At the r²SCAN level, an Al(001) slab in Fm3̄m (10.1-Å-thick slab) shows a work function Φ of 4.41 eV. In experiments on the (001) surface of Al (Fm-3m), the work function is 4.41 eV (fcc, (001) face).
According to SCAN, the (001) surface of rock-salt BaO in Fm-3m (11.0 Å film) (remark: doubtful: it includes the strain energy of another functional's geometry) has a γ_surf of 0.40 J/m².
According to GGA-PBE, an ordered Ga₀.₅Al₀.₅Sb(112̄0) slab in R3m (4.3-Å-thick slab) (remark: doubtful: it includes the strain energy of another functional's geometry) has a γ_surf of 0.40 J/m².
At the MACE-MPA-0 (machine-learned potential) level, a vanadium substitutional on Sc in rock-salt ScN (1 of 16 replaced) shows a substitution energy of 2.02 eV.
At the r2SCAN+rVV10 level, the (100) surface of GaBP2 in P-4m2 (15.8 Å film) shows an ionization energy of 4.95 eV.
According to GGA-PBEsol, a neutral O vacancy (next to 1 Ge and 2 Si) in GeSiO4 in P-421m (24-atom cell) has an average outward relaxation of the first-neighbor shell around the defect of -0.047 Å and a maximum host-atom displacement Δr_max of 0.449 Å.
At the PET-OMat-S+D3(BJ) (machine-learned potential) level, ordered Ge₁.₅Si₁.₅N₄ in P6̄ shows a volume per atom of 11.4 Å3/atom.
At the DFT-LDA level, an intermetallic Li₂PdGa(110) slab in F4̄3m (8.5-Å-thick slab) shows a work function Φ of 4.08 eV.